Simulation summary

Ge4SSe3 (Pm), +1% uniaxial strain along [010]
functional: r2SCAN+rVV10
calculated smallest direct gap: 1.185 eV